- CaNbNi₁₀ (Pmmm): r2SCAN n(Nb 4d) per atom summed over filled states 4.2, E_F-referenced center of mass of the occupied Nb 4d partial DOS -2.95 eV, n(Ni 3d) per atom summed over filled states 8.9, E_F-referenced center of mass of the occupied Ni 3d partial DOS -2.10 eV
- beta-PtTi: r2SCAN Drude plasma frequency 6.24 eV, root-mean-square Fermi velocity 4.41 ×10⁵ m/s, figure of merit ρ_0λ 5.80 ×10⁻¹⁶ Ω m²